Simulation summary

compound	symmetry	theory	formation energy [eV per atom]
Li3Sr2IrO6	P-1	r2SCAN	-2.03
ordered Ba0.75Sr0.25Zn2	P3m1	r2SCAN	-0.18